* Ti2IrB2 in Pnnm, (221) surface: r2SCAN meta-GGA γ_surf 2.61 J/m²
* La₃Co in Pnma, C interstitial: r2SCAN meta-GGA binding energy of a single interstitial C atom 0.25 eV, relaxation volume of one C interstitial 3.2 Å3, change in total magnetic moment of the cell on adding one C atom -0.90 μB
* La15Mo8SbO48 in Cm: HSE06 hybrid DFT bandgap calculated with spin–orbit coupling (SOC) 3.98 eV, ρ 5.38 g/cm^3, formation energy ΔE_cp relative to the most competing phases 70 meV atom⁻¹
* Sc₂SbTe in P6₃/mmc: r2SCAN+rVV10 volume per atom 25.2 Å3/atom
* Mg₁₅HgZn₈Se₁₆S₈ in P1: r2SCANh total magnetic moment per atom 0.00 μ_B/atom
* LiCa3SbO6 in R-3c: r2SCAN meta-GGA total magnetic moment per atom 0.00 μ_B/atom
* LiBiBr₄ in C2/m: a search for hops corrected in HSE06 (with a learned potential, which alone relaxed some or all structures) (remark: here with no correction for the supercell's size) V_Br hopping barrier E_mig for the easiest percolating pathway at the HSE06 level 0.139 eV
* Ga₄TeSe₃ in P6₃mc: r2SCAN+rVV10 volume per atom 25.9 Å3/atom
* Ru₂Be₂Ga(001) in I4/mmm: the study of adsorption in HSE06+D4 (starting from r2SCAN's structures) adsorption energy ΔE_H calculated with HSE06+D4 -0.895 eV
* KPtSb₂(0001) in R3m: r2SCAN+rVV10 γ_surf 0.51 J/m²
* Cs2AsCl5 in I4mm: r2SCAN+rVV10 shear modulus μ 7 GPa, E 18 GPa
* scandium monoxide (ScO) in Pmmn: DFT (PBEsol) incompressibility 132 GPa
* RbNd₂AgS₄ in Cmcm: r2SCAN+rVV10 smallest vertical gap to the next band up among states near the conduction band edge 0.00 eV, electron effective mass in the lightest direction 0.35 m₀, m*_e along the heaviest axis 4.53 m₀, abs(E_c↑ − E_c↓) 0.00 eV, splitting between the lowest and next conduction bands at the conduction band minimum 0.10 eV, minimum splitting between the top two valence bands near the VBM 0.07 eV
* zirconium tungstate (ZrW₂O₈) in P-3m1, (0001) surface plane: r2SCAN+rVV10 χ (semilocal DFT) 5.47 eV, semi-local DFT ionization potential (IP) 9.40 eV
* Co₇Ge₈WTe₈ in P1: r2SCAN meta-GGA (remark: the magnetic order is undecided) maximum atomic magnetic moment μ_max 0.93 μB, net magnetization 0.03 T, min(E_non-FM) − E_FM 0.0 meV per magnetic atom
* BiGa₇Nb₈O₃₂(021) in Cm: r2SCAN meta-GGA γ_surf 0.83 J/m²
* Ca2TaMoO6 in P21/c: r2SCAN+U maximum atomic magnetic moment μ_max 1.70 μB, net magnetization 0.00 T, min(E_non-FM) − E_FM -14 meV per magnetic atom
* Co₃Ni₁₃ in Amm2: r2SCAN meta-GGA ρ 9.24 g/cm^3, formation energy ΔE_cp relative to the most competing phases 38 meV atom⁻¹, cohesive energy of the solid 4.64 eV per atom, density of states at the Fermi level 1.31 per eV per atom
* Cd₈SnGe₇P₁₆ in I-4: r2SCANh total magnetic moment per atom 0.00 μ_B/atom
* Cu7PdP8N16 in I-4, (101) surface: r2SCAN meta-GGA (remark: may be polar) γ_surf 1.52 J/m²
* CdZn2Te3 in Cc: HSE06 hybrid DFT calculated minimum direct band gap 2.01 eV
* GeSi₂₆C₂₇(111) in F-43m: r2SCAN meta-GGA (remark: may be polar) γ_surf 3.98 J/m²
* Mg₃RhSn(023) in Cmcm: DFT (PBEsol) work function 3.59 eV
* Fe₄CoSi(110) in P4/mmm: r2SCAN meta-GGA γ_surf 2.20 J/m²